1. gas-phase dissociation nPrCOOH → CH3CH2CH2CO2 + H, parent molecule: butyric acid: CCSD(T)//ωB97X-D3(BJ) (remark: not checked against measurements) bond cleavage energy at 0 K 4.68 eV
2. centrosymmetric orthorhombic (Pbcn) Hf$_{0.5}$Zr$_{0.5}$O$_2$ with Y dopants on 6.25% and Ta dopants on 6.25% of the metal sites, relaxed lattice parameters and positions (zero stress), one Hf$_{14}$Zr$_{14}$Y$_2$Ta$_2$O$_{64}$ SQS, no configurational averaging: r2SCAN (remark: not checked against measurements) energy relative to the polar orthorhombic Pca2_1 phase 38.3 meV per formula unit
3. bare Cu(111) substrate, ordered monolayer of the thiol C8H18S (R-SH → RS* + ½ H2, R = octyl), 4.55 molecules per square nanometre, with 1 in the computational cell: rev-vdW-DF2 (remark: without the metal adatoms that real thiolates bind) no. of gauche bonds in tails 0 per cell, average number of bonds formed with the substrate 2 per molecule, mean molecule–substrate sulfur–copper bond distance 2.29 Å
4. bare Mo(110), MoCl5 adsorbed on a full inhibitor layer of 1-hexyne (bound by BuCCH → C6H9* + ½ H2; 5.9 per nm²), 1.54 nm² cell: optB88-vdW//r²SCAN+rVV10 (remark: not checked against measurements; the adsorbed precursor is ionized, so this holds only at about one per cell) molecular adsorption energy (negative if bound) -1.15 eV
5. C (Fd$\bar{3}$m), O on a lattice site next to a monovacancy, charge -2, spin 1, about Cs symmetry, nucleus: C with 4 C at 1.54 to 1.55 Å, 4.42 Å from the atom with the most spin, mean of 2 alike: DD-PBE0 on HSE06 geometries ¹³C isotropic hyperfine parameter a$_{iso}$ 13.6 MHz, ¹³C anisotropic hyperfine parameter b (A∥ = a + 2b) 1.70 MHz, Voronoi spin population of the atom 0.026 electrons
6. NF$_3$ on the 2×1 reconstructed Ge(100) surface terminated by one H per dimer atom, molecular adsorption, coverage 0.78 nm⁻²: r²SCAN+rVV10 (remark: not checked against measurements; at best metastable, as a reacted form is lower in r2SCAN+rVV10) binding energy to the surface (negative if bound) -0.19 eV
7. porous organosilicate glass (SiCOH) with two methyl groups to three Si (modelled as Si27C18O45H54), reaction Si-O + HF → Si-F + H-O of one molecule with one Si-O bond, at one 1.64 Å bond picked for a low transition state, with the attacked Si bonded to 3 O and 1 C, and the leaving O to 2 Si at an angle of 128° to the bond: rev-vdW-DF2 on r²SCAN+rVV10 geometries (remark: barely checked against measurements; the glass is a bond-switching model; probably about 0.2 eV too low, to judge by coupled cluster on molecules) transition-state energy relative to the gas-phase molecule and pristine glass 0.66 eV, transition-state energy above the molecule's lowest state beside the bond 0.92 eV
8. reaction SiH3N(CH3)2* → SiH2N(CH3)2* + H* on Ni-terminated δ-Ni2Si(100) (axes b < a < c) precovered with 1.3 iPr-amd per nm², 1.57 nm² cell, iPr-amd: N,N'-diisopropylacetamidinate: harmonic transition-state theory on optB88-vdW//rev-vdW-DF2 (remark: the same calculation in rev-vdW-DF2 missed its lab check on clean surfaces' barriers; the surface itself rearranges; the layer rearranges into a higher form than its reference, and a lower one may exist; may be too fast, as any rise to the separated fragments isn't counted) log10(k$_f$/s⁻¹) at 200 °C 8.7, log10(k$_f$/s⁻¹) at 300 °C 9.3, log10(k$_f$/s⁻¹) at 400 °C 9.7
9. amorphous InGaZnO_x (In/Ga/Zn molar ratio 1/2/1), O atom (of a hydroxyl; neighbours Ga at 1.87 Å (which has 4 O), Zn at 1.98 Å (4 O); H at 0.987 Å; 0.99 Å from the defect) at interstitial H (charge +1; as a hydroxyl; nearest metals Zn at 2.4 Å, Ga at 2.4 Å, In at 2.4 Å, Ga at 2.8 Å and In at 2.8 Å): r2SCAN (remark: such values missed their lab check; a learned potential made the glass) ¹⁷O quadrupolar coupling constant C_Q -4.88 MHz, η$_Q$ 0.74
10. pseudomorphic Ni on monolayer h-BN: rev-vdW-DF2 (remark: the same calculation in r2SCAN+rVV10 missed its lab check on wetting) energy per atom to add ML 3, referenced to strain-free bulk metal 0.03 eV
11. surface decomposition of SiCl$_3$OH* to SiCl$_2$OH* + Cl* on the Si termination of tetragonal-phase MoSi$_2$(112): r²SCAN+rVV10//rev-vdW-DF2 (remark: not checked against measurements) reaction energy with each species adsorbed separately -1.28 eV
12. ScAl7N8 (Cm), interstitial P, an ordered alloy: G0W0@r²SCAN + r²SCAN relaxation energies (remark: a lower state may be missing; the guest may have taken a host atom's site; an unsure finite-size correction; the host's gap may be too narrow; not converged with the cell's size; not checked against measurements) transition level ε(+5/+3) measured from the VBM 1.41 eV
13. c-Si (Fd-3m) at a substitutional Ga doping level of 9.2×10²⁰ cm⁻³ (atomic fraction 1.85%), neutral dopants arranged periodically, fixed undoped r2SCAN cell, without spin-orbit interaction: HSE06 on r²SCAN geometries (remark: not checked against measurements) Ω$_{cell}$ × rms hole–dopant matrix element M$_{kk}$′ for k and k′ 0.67 Å⁻¹ apart at 0.38 eV from the band edge 47 eV Å³
14. reaction ScCp2* + AlH(CH3)2Cl* → Sc(CH3)Cp2* + AlH(CH3)Cl* on Al/Sc-terminated Al3Sc(111): r²SCAN+rVV10//rev-vdW-DF2 (remark: the same calculation in rev-vdW-DF2 missed its lab check; only an estimate, as no saddle converged) activation energy relative to the separately adsorbed reactants 1.12 eV
15. low-cristobalite SiO$_2$ (101) facet terminated by single silanols at 4.9/nm², O atom (in C2H7HfO3; bonded to C and Hf; accepting an H bond from O; one of 2 alike) of the adsorbed product of the step O-Hf(OMe)3* + H2O → O-Hf(OH)(OMe)2* + MeOH (earlier: Hf(OMe)4 monomer binds at O-H and loses OMe as MeOH), adsorbed at an areal density of 0.61/nm²: PBEsol ΔSCF on r²SCAN+rVV10 geometries (remark: its lab check passed, but had no case like this; the product may have lower forms) O 1s BE (vs. E$_{vac}$ of the adsorbate-free surface, one-point calibration to experiment) 537.30 eV, ΔBE(O 1s) vs. the substrate peak -0.64 eV
16. diamond cubic Si, Zn on a lattice site next to Fe at an interstitial site, charge 0, spin 2, about Cs symmetry, nucleus: Zn with 4 Si at 2.29 to 2.48 Å and 1 Fe at 2.41 Å, part of the defect, 2.41 Å from the atom with the most spin: r²SCAN on HSE06 geometries ⁶⁷Zn electric quadrupole coupling e²qQ/h -31.9 MHz, Voronoi spin population of the atom 0.101 electrons
17. NiCl$_2$(10$\bar{1}$4) with a single NiCl$_2$ unit added, reaction Ni(CH3)* + Cl* → NiCl(CH3)(g) at the added Ni atom (originally bonded to 4 Cl), periodic surface cell, 1.44 nm² in area: HSE06-D3(BJ)//r²SCAN+rVV10 (remark: not checked against measurements; another spin state is close in energy) energy cost of releasing the etch product from the surface into the gas phase 0.97 eV
18. B3 AlP, B dopant on an Al site, neutral point defects, number density 1·10²⁰ cm⁻³: HSE06 (partly with r²SCAN force constants) + T-matrix and Boltzmann transport (remark: the same calculation in r2SCAN missed its lab check) mean phonon-defect scattering rate at 1 THz (force-constant perturbation only) 0.043 ns⁻¹, mean phonon-defect scattering rate at 1.5 THz (force-constant perturbation only) 0.24 ns⁻¹, mean phonon-defect scattering rate at 2 THz (force-constant perturbation only) 0.95 ns⁻¹, mean phonon-defect scattering rate at 3 THz (force-constant perturbation only) 8.6 ns⁻¹, mean phonon-defect scattering rate at 4 THz (force-constant perturbation only) 41 ns⁻¹, mean phonon-defect scattering rate at 6 THz (force-constant perturbation only) 94 ns⁻¹
19. clean NiSi(010) (Pnma setting, b the shortest axis), Ni atom (bonded to 8 C) of intact adsorbed NiCp2, adsorbed at an areal density of 0.89/nm²: RPBE ΔSCF on r²SCAN+rVV10 geometries (remark: its lab check passed, but had no case like this; the thin slab distorts; the surface is metastable, as it has a lower form; partly dissociated, with a bond stretched by over 18%; its calibration, in a metal, may not carry over; a charge-transfer final state, so the main line may lie higher; less sure for a transition metal in a compound) binding energy of the Ni 2p3/2 photoemission line (zero at the Fermi level, calibrated using one measured line) 853.23 eV
20. Ta2C (P-3m1), Ag on Ta's site: optB86b-vdW on r²SCAN geometries (remark: not checked against measurements) dissolution energy of Ag with elemental bulk Ag and Ta as reference states 3.84 eV
21. the aqueous cleavage of the In-Sb bond of InCl2(H2O)-SbH2 (a cluster model of InSb) by HBr, 3 further explicit waters, etchant at 1 mol/L, its parts already together, a path on which the metal first binds the new group: LC-ωPBE-D3(BJ)/SMD//B3LYP-D4 (remark: this method missed its lab check; the metal has fewer neighbors than in many solids, so may react far more easily than its film; the metal may hold too few waters; ωB97M-V's barriers on metals are below measured ones) Gibbs free energy barrier at 25 °C (largest rise from the reactants or any preceding minimum) 65.9 kJ/mol, log10(k$_{Eyring}$/s⁻¹) per bond at 25 °C with 1 mol/L pre-associated etchant 1.3
22. (100) HfF$_4$, reaction Hf* + 4 F* + SiI4(g) → Hf vacancy + HfF3I(g) + SiFI3(g) at a top Hf atom (originally bonded to 6 F), periodic surface cell, 1.52 nm² in area: rev-vdW-DF2//r²SCAN+rVV10 (remark: r2SCAN+rVV10 missed its lab check on which materials etch) overall reaction energy per atom removed 2.55 eV
23. reaction Ta(CH$_3$)* + H* → Ta* + CH$_4$* on Si-terminated TaSi$_2$(10$\bar{1}$2): r²SCAN+rVV10//rev-vdW-DF2 (remark: the same calculation in rev-vdW-DF2 missed its lab check; the saddle is only one stage's, and another may be higher; DFT didn't follow the whole path) activation energy relative to the separately adsorbed reactants 1.06 eV
24. a-MoO$_3$ with 4.1 OH/nm² (Mo native oxide model), reaction O-H* + Ru(acac)2(CO)2 → O-Ru(acac)(CO)2* + Hacac (Ru(acac)2(CO)2 = bis(acetylacetonato)dicarbonylruthenium), 1.46 nm² surface unit cell, gas-phase pressure of 10 Pa: transition-state theory on r²SCAN+rVV10 (remark: this method missed its lab check on sticking probabilities; an upper limit; from a constrained structure, not a true saddle; one patch of a glass that a learned potential made; with estimated vibrations) E$_a$(from adsorbed state, 250 °C) in the Arrhenius rate law 0.78 eV, log10(ν / s⁻¹) of the reaction out of the adsorbed state at 250 °C 11.1, log10 of the first-order rate constant for reaction of the adsorbed species, in s⁻¹, at 250 °C 3.6, log10 of the reaction probability at 250 °C -5.0
25. O vacancy with two H inside, in amorphous InGaZnO (cation ratio In:Ga:Zn = 3:1:1): HSE06 (relaxed in HSE06) (remark: a learned potential made the glass; not checked against measurements) σ(ΔE) over sites per H for vacancy filling from H$_2$(g), q$_{empty}$ = 0, q$_{filled}$ = 0, E$_F$ = E$_{CBM}$ 0.18 eV
26. oxygen vacancy (V_O) in the vicinity of the GeO$_2$/Ge(001) interface, 4.9 Å deep in the a-GeO$_2$ layer measured from interface 2, bonded to 2 Ge: r2SCAN (remark: one site in one model; a metastable level in HSE06; the same calculation in HSE06 missed its lab check) (-1/-2) charge transition level above the Ge VBM 0.08 eV
27. polar orthorhombic Hf$_{0.25}$Zr$_{0.75}$O$_2$ (S.G. 29, Pca21), 4.69% O site vacancies, uncompensated, relaxed lattice parameters and positions (zero stress), one Zr$_{24}$Hf$_8$O$_{61}$ SQS, no configurational averaging: r²SCAN+rVV10 Hf effective coordination number 6.7, mean bond distance of Hf to its bonded neighbours 2.129 Å, Zr effective coordination number 6.3, mean bond distance of Zr to its bonded neighbours 2.141 Å, O effective coordination number 3.4, mean bond distance of O to its bonded neighbours 2.137 Å
28. titanium-doped HfO$_2$ in the polar Pca2_1 phase, Ti on 3.12% of cation sites, zero stress, single Hf$_{31}$TiO$_{64}$ SQS, homogeneous polarization switching via the tetragonal phase: r²SCAN+rVV10 (remark: this method missed its lab check; real films switch at far lower fields) intrinsic coercive field from the maximum slope of the switching path, forward 17.9 MV/cm, intrinsic switching field from the maximum slope of the energy path, backward 18.3 MV/cm
29. gaseous MoS2⁻, quartet, anion of: molybdenum disulfide: ωB97X-D3(BJ) distance from the molybdenum centre to a ligand sulfur atom 2.163 Å, angle S-Mo-S 138 deg
30. the gas-phase reaction AlBrCl2 → AlCl2 + Br: a collision-limit estimate on r²SCAN-D4//PBE0-D3(BJ) with Lindemann falloff (remark: not checked against measurements) log k upper limit (base 10, k in s⁻¹) at 300 °C and 100 Pa N$_2$ -23.2
31. the gas-phase dissociative ionization e⁻ + TaCl3(NH2) → TaCl2(NH2) + Cl⁺ + 2 e⁻: r²SCAN-D4//ωB97X-D3(BJ) (remark: not checked against measurements; a ground state's spin is unsure) E$_{th}$ (thermochemical, 0 K) 17.53 eV
32. Langmuir–Hinshelwood reaction of Ta(CH$_3$O)$_2$* with H* yielding Ta(CH$_3$O)* and CH$_3$OH* on N-terminated epsilon-TaN(10$\bar{1}$1): harmonic transition-state theory on RPBE//rev-vdW-DF2 (remark: the saddle is only one stage's, and another may be higher; DFT didn't follow the whole path) log₁₀(k$_1$/s⁻¹), forward step, per site with θ = 1 for each adsorbed reactant, T = 200 °C -12.0, log₁₀(k$_1$/s⁻¹), forward step, per site with θ = 1 for each adsorbed reactant, T = 300 °C -7.4, log₁₀(k$_1$/s⁻¹), forward step, per site with θ = 1 for each adsorbed reactant, T = 400 °C -4.2, log10(k$_{rev}$/s⁻¹) at 300 °C, per site at unit coverages 6.2